At the DFT (PBE) level, ZrTa2TiSi4 (space group Pmm2) (-0.75% axial strain in the [010] direction) shows a near-Fermi-level density of states (DOS, window half-width ≈ 0.2 eV) of 0.527 states/eV per atom, a strain energy of 0.357 meV atom⁻¹ and a σ_uniaxial (tensile > 0) of -0.944 GPa.
According to r2SCAN+D3(BJ), NbPtS2Se2 (space group P-6m2) has a near-Fermi-level density of states (DOS, window half-width ≈ 0.2 eV) of 0.688 states/eV per atom.
At the rev-vdW-DF2 level, GaGe2BiSe5 (space group P3m1) shows a near-Fermi-level density of states (DOS, window half-width ≈ 0.2 eV) of 0.299 states/eV per atom.
According to r2SCAN meta-GGA, Ce3Sn (space group Pm-3m) has a near-Fermi-level density of states (DOS, window half-width ≈ 0.2 eV) of 1.873 states/eV per atom, a Fermi-surface average of v_F of 2.152 10⁵ m/s, a spin polarization near E_F of 26.74 % and a maximum local spin moment of 0.907 μ_B.
At the r2SCAN meta-GGA level, Ta4VN5 (space group P-6m2) (biaxial ε_∥ = +1.6%, (0001) plane) shows a near-Fermi-level density of states (DOS, window half-width ≈ 0.2 eV) of 0.055 states/eV per atom, a strain energy of 13.04 meV atom⁻¹ and an average in-plane stress (tensile positive) of 12.29 GPa.
At the r2SCAN+rVV10 level, VSnSe4 (space group P-3m1) shows a near-Fermi-level density of states (DOS, window half-width ≈ 0.2 eV) of 0.443 states/eV per atom, a spin polarization near E_F of 71.18 % and a maximum local spin moment of 1.529 μ_B.
According to DFT (PBE), PtSb2 (space group P-3m1) has a near-Fermi-level density of states (DOS, window half-width ≈ 0.2 eV) of 0.508 states/eV per atom and a Fermi-surface average of v_F of 9.998 10⁵ m/s.
At the DFT (PBE) level, L12 TaCo3 shows a near-Fermi-level density of states (DOS, window half-width ≈ 0.2 eV) of 0.960 states/eV per atom, a Fermi-surface average of v_F of 2.545 10⁵ m/s, a shear modulus (VRH average) of 137.1 GPa, a Young's modulus (Voigt–Reuss–Hill average) of 348.2 GPa, an elastic modulus C11 of 379.5 GPa and an elastic modulus C12 of 188.8 GPa.